Calculated properties

## Al2CS [R3m], neutral aluminum vacancy defect (3-fold site), -2% biaxial strain in the (0001) plane of the ordered structure, 28-atom supercell, referenced to the pure elements
DFT (PBE) results
formation energy: 5.9 eV

## Al3As2Sb [P3m1], neutral arsenic-on-antimony antisite defect, pure-element reservoirs, 54-atom supercell
DFT (PBEsol) results
formation energy: -0.8 eV